## CuSbF6 in P-3m1
PBEsol results
remark: doubtful
energy difference ΔE with respect to the R-3 ordered configuration: 116.2 meV atom⁻¹

## InTlF6 in P3
LDA results
remark: doubtful: it includes the strain energy of another functional's geometry
energy difference ΔE with respect to the R-3 ordered configuration: 0.776 meV atom⁻¹

## cadmium lanthanum manganese oxide (CdLa2MnO6) in R3, R3 ordered phase, 43% dissimilar pairs
HISS results
remark: doubtful: it includes the strain energy of another functional's geometry
energy difference ΔE with respect to the R-3 ordered configuration: 90.09 meV atom⁻¹

## cadmium tin bromide (CdSnBr6) in P-3
LDA results
remark: doubtful: it includes the strain energy of another functional's geometry
energy difference ΔE with respect to the R-3 ordered configuration: 8.308 meV atom⁻¹

## gold silver fluoride (AuAgF6) in P-3
r²SCAN results
remark: doubtful: two programs disagree under PBEsol
energy difference ΔE with respect to the R-3 ordered configuration: 72.89 meV atom⁻¹

## PdRuF6 in P-3
PBEsol results
remark: doubtful
energy difference ΔE with respect to the R-3 ordered configuration: 44.26 meV atom⁻¹

## zinc tin chloride (ZnSnCl6) in P-3
PBEsol results
energy difference ΔE with respect to the R-3 ordered configuration: -2.157 meV atom⁻¹

## nickel rhodium fluoride (NiRhF6) in P-3
r²SCAN results
remark: doubtful
energy difference ΔE with respect to the R-3 ordered configuration: 47.15 meV atom⁻¹

## cadmium hafnium oxide (CdHfO3) in R3c, R3 ordered phase, 100% dissimilar pairs
MACE-MPA-0 (machine-learned potential) results
energy difference ΔE with respect to the R-3 ordered configuration: -5.714 meV atom⁻¹

## MoSbF6 in P3
HSE06 results
remark: not the ground state; doubtful: it includes the strain energy of another functional's geometry
energy difference ΔE with respect to the R-3 ordered configuration: 1.784 meV atom⁻¹

## Hf6NO in P-3
AM05 results
remark: doubtful: it includes the strain energy of another functional's geometry
energy difference ΔE with respect to the R-3 ordered configuration: 4.392 meV atom⁻¹

## copper rhodium fluoride (CuRhF6) in P-3
HSE06 results
remark: doubtful: it includes the strain energy of another functional's geometry
energy difference ΔE with respect to the R-3 ordered configuration: 13.67 meV atom⁻¹

## bismuth indium fluoride (BiInF6) in P3
HSE06 results
remark: doubtful: it relaxed to a cell whose proportions differ from the given one's by over 8%
energy difference ΔE with respect to the R-3 ordered configuration: 3.701 meV atom⁻¹

## WTeO6 in P-3
HSE06 results
remark: doubtful: it includes the strain energy of another functional's geometry
energy difference ΔE with respect to the R-3 ordered configuration: 1.553 meV atom⁻¹

## AuNiF6 in P-3
MS0 results
remark: doubtful: it includes the strain energy of another functional's geometry
energy difference ΔE with respect to the R-3 ordered configuration: -0.301 meV atom⁻¹

## copper aluminum fluoride (CuAlF6) in P-3
WC results
remark: doubtful: it includes the strain energy of another functional's geometry
energy difference ΔE with respect to the R-3 ordered configuration: -46.01 meV atom⁻¹

## GeIrF6 in P-3
r²SCAN results
remark: doubtful: the cells may differ in a second way, such as a distortion that only some of them made, so their differences needn't come from the stated change
energy difference ΔE with respect to the R-3 ordered configuration: -63.88 meV atom⁻¹